## LaNi2Sb2 (space group C2/m, no. 12)
r2SCAN meta-GGA results
states at Fermi level with spin-orbit coupling: 0.45 per eV per atom

## Pd8Au2In (space group C2/m, no. 12)
r2SCAN meta-GGA results
states at Fermi level with spin-orbit coupling: 0.78 per eV per atom